Calculated properties

| Formula | Space group | System | Method | Result |
|---|---|---|---|---|
| wurtzite GaN | P63mc | B on Ga's site next to interstitial Ga, charge 0, spin 1/2, about Cs symmetry | DD-PBE0 on HSE06 geometries | total spin population on the B atoms 0.21 electrons; total spin population on the Ga atoms 0.27 electrons; total spin population on the N atoms 0.52 electrons |
| sinoite (Si2N2O) | - | N-on-O antisite defect complexed with a substitutional B impurity at the Si site, spin-1 center in the 0 charge state, symmetry close to C1 | DFT-HSE06 | total spin population on the B atoms -0.03 electrons; total spin population on the N atoms 1.98 electrons; total spin population on the O atoms 0.02 electrons; total spin population on the Si atoms 0.02 electrons |
| c-BN | - | N vacancy complexed with a substitutional C impurity at the N site, -1 charge state, S = 1/2, symmetry close to Cs | DD-PBE0 on HSE06 geometries | total spin population on the B atoms 0.85 electrons; total spin population on the C atoms 0.00 electrons; total spin population on the N atoms 0.15 electrons |